## Ta₆Bi (P4/nmm)
r2SCAN+rVV10 results
formation energy: 0.02 eV per atom

## Pt₃In₂ (R3̄m)
DFT-r2SCAN results
formation energy: -0.57 eV per atom

## KTmS₂ (R3̄m)
DFT-r2SCAN results
formation energy: -2.19 eV per atom

## LaScGe (I4/mmm)
r2SCAN+rVV10 results
formation energy: -0.84 eV per atom

## Rh₃In₅Sn₂ (Fmmm)
DFT-r2SCAN results
formation energy: -0.43 eV per atom

## Gd₃SnC (Pm3̄m)
DFT-r2SCAN results
formation energy: -0.69 eV per atom

## monoclinic ferroelectric tin thiohypodiphosphate
r2SCAN+rVV10 results
formation energy: -0.43 eV per atom

## Pt2BiSb (P-6m2)
r2SCAN+rVV10 results
formation energy: -0.33 eV per atom

## LiMgInF₆ (P312)
DFT-r2SCAN results
formation energy: -3.27 eV per atom

## Gd₂Pt₆H (R3m)
DFT-r2SCAN results
formation energy: -0.90 eV per atom

## NaPTeO₅ (P1̄)
DFT-r2SCAN results
formation energy: -1.94 eV per atom

## InOF (Fddd)
DFT-r2SCAN results
formation energy: -2.30 eV per atom